Calculated properties

r2SCAN run on SiP4 (R-3m) finished: calculated density = 3.38 g/cc, energy relative to the most stable decomposition products = 241 meV atom⁻¹, cohesive energy = 3.51 eV atom⁻¹, DOS(EF) = 0.33 per eV per atom
r2SCAN run on Ra2SiO4 (C2/m) finished: calculated density = 7.37 g/cc, energy relative to the most stable decomposition products = 71 meV atom⁻¹, cohesive energy = 5.80 eV atom⁻¹
r2SCAN run on Ba2Ta5Nb10O32 (P-1) finished: calculated density = 6.96 g/cc, energy relative to the most stable decomposition products = -2 meV atom⁻¹, cohesive energy = 7.03 eV atom⁻¹, DOS(EF) = 0.19 per eV per atom
r2SCAN+U run on GaMoO4 (I41md) finished: calculated density = 5.99 g/cc, energy relative to the most stable decomposition products = 20 meV atom⁻¹
r2SCAN+U run on LiMo2O3(OH) (Cm) finished: calculated density = 5.22 g/cc
r2SCAN run on Th3P4-type La3S4 finished: calculated density = 5.39 g/cc, energy relative to the most stable decomposition products = 25 meV atom⁻¹, cohesive energy = 5.84 eV atom⁻¹, DOS(EF) = 0.94 per eV per atom; vs experiment: density = 5.44 g/cm³ (x-ray), cohesive energy = 971.2 kcal/mol
r2SCANh run on Ag2CuO4 (P21/c) finished: calculated density = 6.88 g/cc, energy relative to the most stable decomposition products = 146 meV atom⁻¹
r2SCAN run on MgAl2S4 (Imma) finished: calculated density = 2.11 g/cc, energy relative to the most stable decomposition products = 36 meV atom⁻¹, cohesive energy = 4.32 eV atom⁻¹